Calculated properties

| Compound | Symmetry | experiment | Theory | Result |
|---|---|---|---|---|
| Mn$_{3}$Co$_{2}$Pt$_{3}$Ni$_{4}$ | #99 | - | DFT-HSE06 | D(E) averaged from about 0.4 eV below to about 0.4 eV above E$_{F}$ 0.382 states/eV per atom; spin polarization near the Fermi level -26.72 %; highest spin moment of any atom 4.226 Bohr magnetons |
| Zn2SiO4-V | Imma | Zn2SiO4 (willemite, R-3): band gap = 5.4 eV | r2SCAN0 | calculated largest eigenvalue gap in the neighborhood of the Fermi level 5.550 eV; calculated gap between the highest occupied and lowest unoccupied levels 5.550 eV |